According to PBE+D3(BJ), AsGa3In3PSb4 in Cm (remark: doubtful: it includes the strain energy of another functional's geometry) has a ΔHf of -0.10 eV per atom.
At the MACE-MPA-0 (machine-learned potential) level, the neutral point defect v_Sn in O4SiSn in P-421m (24-atom cell, from the pure elements) shows a defect formation enthalpy ΔHf of 9.94 eV.
According to rev-vdW-DF2, a sheet of SnGeSe2 in Pmc21 (2 layers) (remark: doubtful) has an electron affinity (EA) of 4.17 eV.
According to PBEsol, the point defect Ta_Hf (next to 2 C and 4 N) in CHf2N in P-1 (1 in 16) has a substitutional energy of 1.47 eV.